Calculated properties

[r2SCAN on HSE06 geometries] quartz (silicon dioxide) (space group P3221), Si-site P adjacent to a H interstitial defect, charge +1, spin 1/2, about C1 symmetry, nucleus: O with 1 P at 1.55 Å and 1 Si at 1.69 Å, 1.55 Å from the atom with the most spin (remark: this charge is never the stable one): ¹⁷O quadrupole coupling constant = -6.40 MHz, net unpaired spin inside the atomic Voronoi polyhedron = 0.105 electrons
[r2SCAN on HSE06 geometries] m-hafnium dioxide, Hf-site Ru, charge -1, spin 1/2, about C1 symmetry, nucleus: O with 3 Hf at 2.13 to 2.23 Å and 1 Ru at 2.23 Å, 2.23 Å from the atom with the most spin: ¹⁷O quadrupole coupling constant = -1.94 MHz, net unpaired spin inside the atomic Voronoi polyhedron = 0.013 electrons